Calculated properties

W<sub>3</sub>NbS<sub>7</sub>Se (space group #156), under uniaxial strain of -0.8% in the [11-20] direction by optB88-vdW => density of states N(E) averaged over approximately E<sub>F</sub> ± 0.4 eV 0.204 states/eV per atom
SnGe (space group #166), under biaxial strain of +2% in the (0001) plane by DFT (LDA) => density of states N(E) averaged over approximately E<sub>F</sub> ± 0.2 eV 0.148 states/eV per atom, E<sub>strain</sub> 7.385 meV atom⁻¹, half-trace of the in-plane stress tensor (compression negative) 2.030 GPa
ZnCdTe<sub>2</sub> (space group #164) by rev-vdW-DF2 => volume per atom 31 Å3/atom
GaAl2As3 (space group P3m1), +1.6% uniaxial strain along [1-100], other dimensions held by MS2 => orientationally averaged effective hole mass (harmonic average) 0.219 m_0, E<sub>strain</sub> 2.588 meV atom⁻¹, axial stress under uniaxial loading (tensile positive) 2.236 GPa
CuVCl<sub>2</sub>F (space group #12), 6 GPa by optB88-vdW+U => highest spin magnetic moment among all atomic sites 2.636 μ_B
wurtzite beryllium sulphide by DFT (r2SCAN) => volume per atom 14 Å3/atom
pyrargyrite (silver thioantimonite), +2.4% equibiaxial strain in (0001), other strain components zero by HSE06@PBE => calculated direct gap E<sub>g</sub>,dir 1.945 eV
PbSiF<sub>6</sub> (lead fluosilicate) (space group #148) by DFT (r2SCAN) => calculated direct gap E<sub>g</sub>,dir 6.370 eV
MoReO<sub>6</sub> (space group #99) by DFT-PBE => volume per atom 14 Å3/atom
AlNb<sub>2</sub>CN<sub>2</sub> (space group #107) by SevenNet-l3i5 (machine-learned potential) => elastic stiffness c44 99.05 GPa, ν<sub>VRH</sub> 0.318, longitudinal wave velocity of the polycrystalline aggregate 7.968 km s⁻¹, transverse acoustic velocity v<sub>T</sub> in polycrystalline form 4.118 km s⁻¹, Debye temperature from elastic wave velocities 627.0 K
Ga<sub>2</sub>InBiO<sub>6</sub> (space group #146), applied [1-100]–[0001] shear of +3.6% by CHGNet 0.3.0 (machine-learned potential) => E<sub>strain</sub> 2.063 meV atom⁻¹, shear stress τ 1.458 GPa
GaInSb<sub>2</sub> (space group #156), under biaxial strain of -3% in the (10-10) plane by PET-MAD-S 1.6 (machine-learned potential) => E<sub>strain</sub> 16.66 meV atom⁻¹, half-trace of the in-plane stress tensor (compression negative) -2.891 GPa
YIn<sub>2</sub>Sc<sub>2</sub>N<sub>5</sub> (space group #44) by SevenNet-0 (machine-learned potential) (remark: without LO-TO splitting) => ω<sub>max</sub>(Γ) 538 cm⁻¹
Ge<sub>3</sub>Si<sub>3</sub>P<sub>4</sub>As<sub>2</sub>, freestanding sheet, +1% in-plane biaxial strain by DFT-PBEsol => E<sub>strain</sub> 1.846 meV atom⁻¹, avg. in-plane σ<sub>2D</sub> (tension > 0) 0.951 N/m
SnSi<sub>5</sub>C<sub>2</sub> (space group #8), under biaxial strain of -1.5% in the (001) plane by MACE-MPA-0 (machine-learned potential) => E<sub>strain</sub> 3.256 meV atom⁻¹, half-trace of the in-plane stress tensor (compression negative) -2.109 GPa
Fe<sub>2</sub>Cd<sub>3</sub>As<sub>3</sub>P<sub>7</sub> (space group #160) by DFT-PBE => total magnetic moment per atom 0.4 μ_B/atom
Mo<sub>2</sub>Te<sub>3</sub>S, freestanding sheet, +2.4% in-plane biaxial strain by HSE06@PBE => calculated direct gap E<sub>g</sub>,dir 1.301 eV
AlBAs<sub>2</sub> (space group #160) by DFT-PBEsol => volume per atom 18 Å3/atom
LaSrRbTeO<sub>6</sub> (space group #216) by DFT-PBE => theoretical density 5.517 g/cm^3, lattice parameter a 8.639 Å
NiTi<sub>4</sub>P (space group #124) by DFT-PBEsol => lattice parameter a 5.928 Å, unit cell dimension c 4.885 Å, theoretical density 5.439 g/cm^3, average nearest-neighbor distance 2.512 Å, min. Ni–1NN distance 2.442 Å, distance from Ni to its farthest first-shell neighbor 2.547 Å
Mo6NiSe8 (space group R-3) by optB88-vdW => density of states N(E) averaged over approximately E<sub>F</sub> ± 0.4 eV 0.721 states/eV per atom, highest spin magnetic moment among all atomic sites 0.008 μ_B
ScSnSbTe<sub>4</sub>, freestanding sheet by PW91 (remark: doubtful) => electron affinity χ 3.9 eV
W<sub>2</sub>ZnCdO<sub>8</sub> (space group #3) by DFT-PBEsol (remark: without LO-TO splitting) => ω<sub>max</sub>(Γ) 876 cm⁻¹
WMoO6 (space group Pmc21), +1% biaxial strain in the (001) plane by rev-vdW-DF2 => orientationally averaged effective hole mass (harmonic average) 1.799 m_0, E<sub>strain</sub> 2.181 meV atom⁻¹, half-trace of the in-plane stress tensor (compression negative) 2.825 GPa
Al<sub>2</sub>TaTi (space group #156) by DFT-PBE => volume per atom 17 Å3/atom
AlGaCu<sub>2</sub>O<sub>4</sub> (space group #164), under uniaxial strain of +2% in the [0001] direction by revPBE+D3(BJ) (remark: doubtful) => orientationally averaged effective hole mass (harmonic average) 1.831 m_0
LaNi<sub>2</sub>B<sub>2</sub>C (lanthanum nickel borocarbide) (space group #139) by DFT-PBEsol (remark: doubtful) => density of states N(E) averaged over approximately E<sub>F</sub> ± 0.2 eV 0.368 states/eV per atom
ZnMgCl<sub>4</sub> (space group #10) by HSE06@PBE => calculated direct gap E<sub>g</sub>,dir 5.726 eV
Sn<sub>2</sub>Zn<sub>2</sub>Ti<sub>2</sub>Zr (space group #69), under biaxial strain of -3% in the (010) plane by DFT-PBE => lattice parameter a 5.429 Å, lattice constant b 9.722 Å, unit cell dimension c 9.486 Å, theoretical density 7.365 g/cm^3, average nearest-neighbor distance 2.696 Å, min. Ti–1NN distance 2.714 Å
Pb<sub>2</sub>ScAsS<sub>6</sub> (space group #225) by DFT-PBEsol => density of states N(E) averaged over approximately E<sub>F</sub> ± 0.2 eV 0.551 states/eV per atom
Al3P2As (space group I-4m2) by DFT-PBE => transverse acoustic velocity v<sub>T</sub> in polycrystalline form 4.005 km s⁻¹, Debye temperature from elastic wave velocities 475.0 K
GaPbCu<sub>6</sub> (space group #25) by SevenNet-l3i5 (machine-learned potential) => compression modulus 96 GPa